Computed values

With PET-OMAD-S (machine-learned potential), we obtain for ScBiSe (P4/nmm) a lowest optical phonon at the zone centre (negative if imaginary) of 41.34 cm⁻¹.

Calculations on CuAg₃Cd₂Ge₂Se₄Te₄ (P1) with HSE06 yield a volume of 28.5 Å³/atom.

Calculations on a (311) slab of bcc tantalum (6.4-Å-thick slab) with HSE12s yield a density of states within about 0.2 eV of the Fermi level of 0.943 states/eV per atom.

With PBEsol, we obtain for Ca₂YGa₆ (P6/mmm) (remark: doubtful) a lattice constant a of 7.531 Å, a lattice constant c of 3.800 Å and a shortest distance between two atoms of 2.499 Å.